formula & case & method & remark & result \\
\hline
bare Mo(110) & reaction InCp → In* + C5H5* (InCp = (cyclopentadienyl)indium) at a full inhibitor layer of (dimethylamino)trimethylsilane (bound by SiMe3(NMe2) → SiC5H14N* + ½ H2; 2.0 per nm²), 1.54 nm² cell & r2SCAN+rVV10 & not checked against measurements; the inhibitors move aside, over an unknown barrier & reaction energy (from the separated reactants to the adsorbed products) -2.05 eV \\
amorphous HfO$_2$ surface bearing 6.7 OH groups per nm² & reaction O-[C3H9Si]* + Y(MeCp)3 → O-Y(MeCp)2* + [C3H9Si]MeCp (Y(MeCp)3 = tris(methylcyclopentadienyl)yttrium) at a full inhibitor layer of (dimethylamino)trimethylsilane (bound by SiMe3(NMe2) + H* → SiC3H9* + C2H7N; 2.5 per nm²), 1.19 nm² surface unit cell, gas-phase pressure of 10 Pa & transition-state theory on rev-vdW-DF2//r2SCAN+rVV10 & not checked against measurements; from a constrained structure, not a true saddle; one patch of a glass that a learned potential made; the final products' energy is unknown; with estimated vibrations & log10 of the net rate per site in s⁻¹, ignoring competing reactions (150 °C) -39.5; log10 of the net rate per site in s⁻¹, ignoring competing reactions (250 °C) -32.6; log10 of the net rate per site in s⁻¹, ignoring competing reactions (350 °C) -27.9 \\
bare W(110) & HfCl4 adsorbed on a full inhibitor layer of acetone (bound by acetone → C3H5O* + ½ H2; 4.7 per nm²), 1.48 nm² cell, gas at 10 Pa & transition-state theory on optB88-vdW//r2SCAN+rVV10 & not checked against measurements; the adsorbed precursor has a lower state, perhaps behind a barrier; with estimated vibrations & log10 of the equilibrium fractional coverage by the intact molecule, ignoring reactions (250 °C) -8.1 \\
amorphous SiO$_2$ surface bearing 4.1 OH groups per nm² & reaction O-H* + NiCp2 → O-Ni(C5H5)* + CpH (NiCp2 = bis(cyclopentadienyl)nickel) at a full inhibitor layer of (dimethylamino)trimethylsilane (bound by SiMe3(NMe2) + H* → SiC3H9* + C2H7N; 2.8 per nm²), less one molecule per cell,, 1.45 nm² periodic slab model & optB88-vdW//r2SCAN+rVV10 & not checked against measurements; one patch of a glass that a learned potential made; the slab has a lower form & transition-state energy (relative to the separated reactants) 0.38 eV; activation barrier (from the adsorbed state) 1.29 eV; shift of the transition-state energy by the inhibitor (inhibited less uninhibited surface, each at its best site) 0.39 eV; reaction energy (from the separated reactants to the adsorbed products) -0.71 eV; reaction energy (from the separated reactants to the separated products) 0.48 eV \\
bare Ru(0001) surface & reaction [C5H6O2]H* + Hf(OtBu)4 → [C5H6O2]Hf(OtBu)3* + tBuOH (Hf(OtBu)4 = tetrakis(tert-butoxo)hafnium) at a full inhibitor layer of acetylacetone (enol) (bound by Hacac → C5H7O2* + ½ H2; 2.5 per nm²), 1.57 nm² surface unit cell, gas-phase pressure of 10 Pa & transition-state theory on rev-vdW-DF2//r2SCAN+rVV10 & not checked against measurements; with estimated vibrations & log10 of the rate constant of desorption of the gaseous product in s⁻¹ (250 °C) 9.2; log10 of the reaction probability per collision (250 °C) -9.2 \\
bare Cu(111) & RuO4 adsorbed on a full inhibitor layer of octylphosphonic acid (bound by OctPO3H2 → PC8H18O3* + ½ H2; 5.4 per nm²), 1.48 nm² cell & r2SCAN+rVV10 & - & shortest distance from the molecule's Ru to an inhibitor's H 3.02 Å; height of the precursor's Ru above the undisturbed layer's top heavy atom 1.6 Å; net Bader charge of the adsorbed molecule -0.29 e \\
clean TiN(100) & dicobalt hexacarbonyl tert-butylacetylene adsorbed on a full inhibitor layer of butanethiol (bound by BuSH → C4H9S* + ½ H2; 5.6 per nm²), less one molecule per cell,, 1.78 nm² periodic slab model & transition-state theory on optB88-vdW//r2SCAN+rVV10 & not checked against measurements; its electronic state is in doubt; the reference layer relaxed to a lower form; with estimated vibrations & log10 of the rate constant of molecular desorption in s⁻¹ (150 °C) 10.7; log10 of the rate constant of molecular desorption in s⁻¹ (250 °C) 12.3 \\